Calculations on Si3Ge (space group P-4m2) in which V replaces 6.25% of the Ge atoms (7.5×10²⁰ cm⁻³) (ordered alloy supercell, periodic charge-neutral doping, pristine r2SCAN lattice constants, SOC not included) with LAK on r2SCAN geometries (remark: not checked against measurements) yield a calculated band center of the majority-spin V d states within the gap relative to E_VBM of 0.54 eV, a calculated E_d,min − E_V for the majority-spin V d level in the gap of 0.40 eV, a calculated top of the spin-majority V d states within the gap relative to the valence band maximum of 0.63 eV, an electron filling of the spin-majority V d-derived gap level of 0.0 % and a V character of the majority spin in-gap V d level of 83 %.